According to DD-RSH-CAM, monoclinic Rb₄TeSeS₄ in Cm has a calculated minimum direct band gap of 2.912 eV.

According to PBEsol, HfNb2Ru3 in P4/mmm has a lowest optical phonon frequency at Γ (imaginary shown as negative) of 76.33 1/cm.

At the PBEsol level, monoclinic B₃AsPSb in Cm (remark: doubtful) shows a mean electronic dielectric constant ε∞ of 10.55 and a directionally averaged long-wavelength refractive index of 3.248.

At the HSE06 level, CsKAs2O4 in C2 (on the lattice of CsKSb2O4) shows a calculated minimum direct band gap of 3.686 eV.